* RbKO$_2$ (No. 15), under uniaxial strain of +2.25% in the [001] direction, other dimensions fixed: DFT-r2SCAN (remark: without LO-TO splitting) ω$_{max}$(Γ) 830 cm⁻¹
* Cr3Ge (Pm-3n), -1% biaxial strain in the (001) plane: DFT-HSE06 (remark: without LO-TO splitting) ω$_{max}$(Γ) 356 cm⁻¹